Calculated properties

When Mg2ZrS2O2 (space group Cm) is calculated with optPBE-vdW, the ΔH_f is -2.33 eV/atom.
We ran r²SCAN+D4 on BeCu4S4Te (space group R3m) and found that its ΔH_f is -0.43 eV/atom.
When In4GaSb5 (space group R3m) is calculated with HSE06 (remark: doubtful: it includes the strain energy of another functional's geometry), the ΔH_f is -0.22 eV/atom.
When BaNaMg2In2 (space group P-3m1) is calculated with vdW-DF-cx, the ΔH_f is -0.23 eV/atom.
We ran MACE-MPA-0 (machine-learned potential) on Sr3Ti2SnO9 (space group P-3m1) and found that its ΔH_f is -2.98 eV/atom.
We ran LDA on W2TiMoSi4 (space group Pm) (remark: doubtful: it includes the strain energy of another functional's geometry) and found that its ΔH_f is -0.35 eV/atom.
We ran MACE-MPA-0 (machine-learned potential) on LaNbSe4 (space group I41/a) and found that its ΔH_f is -1.08 eV/atom.
We ran r2SCAN on SrHfV2O8 (space group C2/m) and found that its ΔH_f is -3.08 eV/atom.
When Hf2SSe2Te (space group P3m1) is calculated with optB88-vdW, the ΔH_f is -1.41 eV/atom.
We ran HSE06+D3(BJ) on SbO2 (space group C2/m) and found that its ΔH_f is -0.82 eV/atom. As measured, Sb2O4 (cervantite, Pna21) has a formation enthalpy of -907.5 kJ/mol (298.15 K).
We ran rev-vdW-DF2 on Mg2CdN2 (space group I4/mmm) (remark: doubtful: it includes the strain energy of another functional's geometry) and found that its ΔH_f is -0.40 eV/atom.
We ran PBEsol on SiGe3C6 (space group Cm) and found that its ΔH_f is 0.85 eV/atom.
When IrPt4Al5 (space group P4/m) is calculated with TPSS (remark: doubtful: it includes the strain energy of another functional's geometry), the ΔH_f is -0.92 eV/atom.
We ran r2SCAN on ScHf4N4 (space group I4/m) and found that its ΔH_f is -1.76 eV/atom.
When In5P3As2 (space group R3m) is calculated with PET-MAD-S 1.6 (machine-learned potential), the ΔH_f is -0.37 eV/atom.
We ran SevenNet-0 (machine-learned potential) on YAgSeS (space group P3m1) and found that its ΔH_f is -1.27 eV/atom.